First-principles data

At the r2SCAN+rVV10 level, Lu2SeO5 in Aem2, #39 shows an E_f of -2.78 eV per atom.

According to MACE-MPA-0 (machine-learned potential), NbMo11 in Immm has an E_f of -0.03 eV per atom.

According to r2SCAN meta-GGA, Li2SrSe2 in I4_1/amd, #141 has an E_f of -1.63 eV per atom.

According to r2SCAN meta-GGA, CoRbC4O4 in I-4, #82 has an E_f of -0.91 eV per atom.

According to WC, Fe2TaB4 in Immm, #71 (remark: doubtful: it includes the strain energy of another functional's geometry) has an E_f of -0.55 eV per atom.

At the GGA-PBEsol level, ZnAgCaSi2 in F222, #22 (F222 ordered phase) shows an E_f of -0.36 eV per atom.

At the r2SCAN+SOC level, Sn4Si7C in P3m1, #156 shows an E_f of 0.44 eV per atom.

At the DFT-LDA level, Fe3MnC4 in Pmm2, #25 shows an E_f of 0.44 eV per atom.

According to optPBE-vdW, CaCoNiGe2 in I-4m2 has an E_f of -0.50 eV per atom.

At the GGA-PBEsol level, Cd2GeSe4 in I-42m, #121 shows an E_f of -0.42 eV per atom.

At the r2SCAN meta-GGA level, Rh3Nb2 in Immm, #71 shows an E_f of -0.46 eV per atom.

According to SevenNet-l3i5 (machine-learned potential), In3RhCa4 in Pmm2, #25 has an E_f of -0.45 eV per atom.

At the rev-vdW-DF2 level, 2H-SnS2 in P-3m1 shows an E_f of -0.51 eV per atom. In experiments on it, the formation enthalpy is -148 kJ/mol (CdI2 type).

At the rVV10 level, C10H10I4N2Pt in C2/m shows an E_f of -0.21 eV per atom.

According to GGA-PBEsol, Bi2LaIn2Ag in P-3m1, #164 has an E_f of -0.22 eV per atom.

According to PET-OMat-S (machine-learned potential), Li2ErLaSi2 in P-3m1, #164 has an E_f of -0.56 eV per atom.

According to r2SCAN meta-GGA, InHf2Te4 in P2/m, #10 has an E_f of -0.79 eV per atom.

According to rev-vdW-DF2, Nb2Co5NiAl4 in I4/mmm (remark: doubtful: it includes the strain energy of another functional's geometry) has an E_f of -0.48 eV per atom.

According to DFT-LDA, Mo2PbCaO8 in I-4, #82 (remark: doubtful: it includes the strain energy of another functional's geometry) has an E_f of -2.49 eV per atom.

At the PET-MAD-S 1.6 (machine-learned potential) level, Ti3MgC in Pm-3m, #221 shows an E_f of -0.40 eV per atom.

At the RPA@r2SCAN level, PdSi2 in C2/m, #12 shows an E_f of -0.11 eV per atom.

At the BEEF-vdW level, Hg4CdSe3Te2 in Cm, #8 shows an E_f of -0.15 eV per atom.

At the LAK level, Sn2Pb2Se3Te in P4mm, #99 (remark: doubtful: it includes the strain energy of another functional's geometry) shows an E_f of -0.41 eV per atom.

According to RPA@r2SCAN, Ru5V in Cmmm, #65 (remark: doubtful: it includes the strain energy of another functional's geometry) has an E_f of 0.00 eV per atom.